Compound  Symmetry  Case  Method  Remark  Result
gas-phase dissociation Ta(OMe)4 → Ta(OMe)3 + OCH3  -  -  PBE0-D3(BJ)//ωB97X-D3(BJ)  not checked against measurements  bond dissociation energy at 0 K 3.77 eV
RhScGe  Pnma, No. 62  after r2SCAN structural relaxation, unit cell with b < a < c  HSE06 + Boltzmann transport with a constant relaxation time  the same calculation in r2SCAN missed its lab check on Hall coefficients for a constant mean free path; the mean Hall coefficient's sign depends on the scattering that is assumed  ordinary weak-field Hall coefficient at 295 K (negative if electron-like) (field along a) 7.07 ×10⁻¹⁰ m³/C; ordinary weak-field Hall coefficient at 295 K (negative if electron-like) (field along b) 4.65 ×10⁻¹⁰ m³/C; ordinary weak-field Hall coefficient at 295 K (negative if electron-like) (field along c) -1.56 ×10⁻¹⁰ m³/C; ordinary weak-field Hall coefficient at 295 K (negative if electron-like) (averaged over directions) 3.39 ×10⁻¹⁰ m³/C
transition state for diffusion of H into the stepped Ru(10-15) surface  -  1.0 H atoms per nm², between the lowest-energy site up to 2.15 Å below the surface and the lowest-energy site 2.15–4.3 Å below it  rev-vdW-DF2  -  largest displacement of a host atom 0.25 Å; strain energy of the host lattice 0.40 eV
an O vacancy with added N near the interface of amorphous HfO2 on amorphous In2O3  -  1.0 Å into the amorphous HfO2 from interface 1  DFT-HSE06  one site in one model  net spin moment (charge state +2) 1 μB; length of the N atom's shortest bond, to O (charge state +2) 1.325 Å; intrinsic atomic orbital (IAO) charge of the N atom (charge state +2) -0.36 e; largest Hirshfeld spin of one atom, on N (charge state +2) 0.51 μB
beta-Si3N4  P63/m  S on N's site, on the N site with 3 Si neighbours at a mean 1.74 Å, net spin 1 μB at charge -2 and 0 μB at charge -3, in a metastable form at charge -3  DFT-r2SCAN  it has rearranged away from the named sites; one charge is never the lowest (negative U); such barriers missed their lab check, and real ones can be far lower  classical capture barrier from the configuration-coordinate curves (electron capture at charge -2) 0.00 eV; Marcus capture barrier (electron capture at charge -2) 0.00 eV; Marcus capture barrier (hole capture at charge -3) 2.11 eV
low-density amorphous InGaZnO$_{4}$ (5.53 g/cm³)  -  Zn atom (neighbours O at 1.89, 1.99, 2.03 and 2.12 Å; nearest metal Ga at 2.61 Å; 2.71 Å from the defect) at interstitial H (charge 0; as H on metal; nearest metals Zn at 1.7 Å, In at 2.4 Å, Zn at 2.7 Å, Zn at 3.0 Å and Zn at 3.8 Å)  LAK on r2SCAN geometries  a learned potential made the glass; the structure isn't a minimum in HSE06; the isotropic part lacks core polarization; this form is never the stable one in HSE06  isotropic ⁶⁷Zn hyperfine coupling -10.9 MHz; principal ⁶⁷Zn hyperfine value (smallest in size) -10.0 MHz; principal ⁶⁷Zn hyperfine value (middle in size) -11.0 MHz; principal ⁶⁷Zn hyperfine value (largest in size) -11.5 MHz
non-crystalline SiO$_{2}$ with 4.1 surface OH groups per square nanometer  -  reaction O-[C3H9Si]* + WF6 → O-WF5* + [C3H9Si]F at a full inhibitor layer of (dimethylamino)trimethylsilane (bound by SiMe3(NMe2) + H* → SiC3H9* + C2H7N; 2.8 per nm²), less one molecule per cell,, in-plane cell area 1.45 nm², pressure of the gas 10 Pa  transition-state theory on ωB97M-V//r2SCAN+rVV10  not checked against measurements; one patch of a glass that a learned potential made; the slab has a lower form; with estimated vibrations  log10 of the rate constant of the reaction from the adsorbed state in s⁻¹ (400 °C) -0.9
PCl$_{3}$(ads) on surface-fluorinated α-phase Al$_{2}$O$_{3}$(0001) with 15.3 bridging F per 100 Å²  -  adsorbed without dissociation, 0.73/nm²  RPBE-D3//r2SCAN+rVV10  not checked against measurements  adsorption energy (negative if bound) -0.31 eV
Cu  Fm-3m  Ti-Cl pair (Ti on Cu's site and Cl on Cu's site), 108-site supercell  PBEsol on rescaled r2SCAN geometries  the same calculation in r2SCAN missed its lab check on indium's pairs in Cu and Ag  binding energy (of the most stable configuration found, positive if they attract) 0.243 eV
gas-phase dissociation nPrNH2 → nPr + NH2  -  parent molecule: propylamine  ωB97M-V//ωB97X-D3(BJ)  not checked against measurements  bond dissociation energy at 0 K 3.61 eV
unsupported (010) thin film of polar orthorhombic HfO$_{2}$ (space group Pmn21) with a thickness of 6 metal-atom layers  -  Miller indices referred to a 3.4 × 5.1 × 3.8 Å cell, clean surface  one-shot HSE06 on r2SCAN+rVV10 orbitals and geometries  this method missed its lab check; the k-mesh can miss a band edge  ionisation energy (from the bulk band edge, mean of both faces) 9.23 eV
tetragonal (P42/nmc) ZrO2 with La on 12.5% of the cation sites and compensating vacancies on 3.12% of the O sites, with the dopants filling adjacent cation planes in turn, normal to the polar phase's a axis  -  supercell of Zr$_{28}$La$_{4}$O$_{62}$, σ$_{ij}$ = 0 for all components  r2SCAN+rVV10  the tetragonal cell is distorted, and is tetragonal only on average  mean Bader charge of La 2.16 e; mean Bader charge of Zr 2.69 e; mean Bader charge of O -1.35 e
amorphous In-Ga-Zn oxide (In:Ga:Zn = 1:3:2)  -  Zn atom (with a share of the trapped electrons; neighbours O at 1.97 and 2.02 Å; nearest metal In at 2.72 Å; 1.66 Å from the defect) at an O vacancy (charge 0; the missing O was bonded to 1 In, 1 Ga and 1 Zn; nearest metals Zn at 1.7 Å, In at 2.0 Å, Ga at 2.6 Å, Zn at 3.2 Å and Ga at 3.6 Å)  HSE06 on r2SCAN geometries  such values missed their lab check; a learned potential made the glass  quadrupole coupling C_Q of ⁶⁷Zn 37.3 MHz; field-gradient asymmetry η 0.38
gas-phase ion-pair formation e⁻ + Cu(acac)(NH3) → Cu(NH3)⁺ + acac⁻ + e⁻  -  acac: acetylacetonato  ωB97M-V//ωB97X-D3(BJ)  not checked against measurements  thermochemical threshold energy at 0 K 7.02 eV
gas-phase dissociative ionization e⁻ + GeMe2Br2 → GeMe2Br⁺ + Br + 2 e⁻  -  -  CCSD(T)//ωB97X-D3(BJ)  not checked against measurements  thermochemical threshold energy at 0 K 10.52 eV
NiAl  Pm-3m  In on Al's site, rich limits set by the pure elements or spontaneous vacancies, ignoring other compounds  RPBE on r2SCAN geometries  not checked against measurements  solution energy (Ni-rich, In from bulk In) 0.35 eV; solution energy (Al-rich, In from bulk In) 1.39 eV
OSG (SiCOH) with one methyl group per Si atom (modeled as Si$_{22}$C$_{22}$O$_{33}$H$_{66}$)  -  one Xe atom, at rest in the deepest energy well of a single cell, centered 2.66 Å from the closest atom of the undisturbed matrix, with a closest contact of 2.84 Å between Xe and H  r2SCAN+rVV10  the glass is a bond-switching model  Bader charge of Xe 0.04 e; largest displacement of an atom of the glass 0.52 Å; strain energy of the glass 0.09 eV
(001)-oriented polar orthorhombic Hf$_{0.5}$Zr$_{0.5}$O$_{2}$ (space group Pca2_1) between short-circuited (110)-oriented tungsten electrodes  -  8 cation planes thick, ordered alloy, bcc W strained to fit the film, abrupt single-domain model, polarization counted from cubic fluorite, with Ta in place of all the outermost cations and 1/2 O added for each outermost cation at its top interface, polarized away from the top interface, planes counted from the interface that the polarization points away from  r2SCAN+rVV10  not checked against measurements  out-of-plane polar cation-anion offset in cation plane 7 0.30 Å
zinc blende boron nitride  -  $\mathrm{Cr_{B}}$, ground-state structure at each charge state q  DD-r2SCAN  not checked against measurements  relaxation volume (charge 0) 10.4 Å³; slope of the formation energy with tensile biaxial strain in the (001) plane (charge 0, minimum over orientations) -472 meV/%; slope of the formation energy with tensile biaxial strain in the (001) plane (charge 0, maximum over orientations) -394 meV/%; slope of the formation energy with tensile strain under uniaxial stress along [110] (charge 0, minimum over orientations) -308 meV/%; slope of the formation energy with tensile strain under uniaxial stress along [110] (charge 0, maximum over orientations) -168 meV/%
surface reaction Si(CH$_{3}$)$_{3}$(OC(CH$_{3}$)(CHC(CH$_{3}$)(O)))(ads) → Si(CH$_{3}$)$_{2}$(OC(CH$_{3}$)(CHC(CH$_{3}$)(O)))(ads) + CH$_{3}$(ads) on Mo(110)  -  -  harmonic transition-state theory on r2SCAN+rVV10//rev-vdW-DF2  the same calculation in rev-vdW-DF2 missed its lab check on barriers; it probably has a faster way to split; only an estimate, as no saddle converged  log10 of the forward rate constant in s⁻¹ (200 °C) 8.7; log10 of the forward rate constant in s⁻¹ (300 °C) 9.3; log10 of the forward rate constant in s⁻¹ (400 °C) 9.7; log10 of the backward rate constant in s⁻¹ (300 °C, per site at unit coverages) 2.1; log10 of the reaction probability per collision from the gas (300 °C) 0.0
amorphous In-Ga-Zn oxide (In:Ga:Zn = 1:2:1)  -  O atom (bonded to 2 Ga and 1 Zn; 2.87 Å from the defect) at an O vacancy (charge 0; the missing O was bonded to 1 In and 2 Ga; nearest metals Ga at 1.4 Å, In at 1.7 Å, Ga at 2.9 Å, Zn at 3.3 Å and Ga at 3.4 Å)  HSE06 on r2SCAN geometries  such values missed their lab check; a learned potential made the glass  quadrupole coupling C_Q of ¹⁷O 4.21 MHz
the reaction ScCp2Cl* + AlI3* → ScCp2* + AlClI3* on Al/Sc-terminated Al3Sc(111)  -  -  rev-vdW-DF2  this method missed its lab check; further bonds break past the saddle  activation barrier from the separately adsorbed reactants 0.78 eV
reaction IrHCl2* + H* → IrCl2* + H2* on the Ir(111) surface  -  -  rev-vdW-DF2  this method puts whole depositions too far uphill; a bond is so stretched that an adsorbate may be little more than its pieces  reaction energy (each species adsorbed separately) 1.08 eV
t-Hf$_{0.5}$Zr$_{0.5}$O$_{2}$:Be (P42/nmc) with 3.12% Be on the cation sublattice and 1.56% charge-compensating V_O on the O sublattice  -  in-plane cell vectors of the polar phase's (001) plane scaled by +2% biaxial strain, own orientation of lowest energy, one special quasi-random Zr$_{16}$Hf$_{15}$BeO$_{63}$ cell  DFT-r2SCAN  not checked against measurements; the tetragonal cell is distorted, and is tetragonal only on average  mean optical permittivity 4.58